Calculated properties

1. 4H-SiC (P63mc), In on C's site, 4H polytype, hexagonal (h) C site, charge +2, 3 unpaired electrons: DFT (PBEsol) (remark: its small supercell probably lowers the symmetry; from a small supercell, whose images affect the defect strongly) distance from In to Si (the 4 nearest Si) 2.35 Å, stretching force constant between In and Si (the 4 nearest Si) 11.9 eV/Å²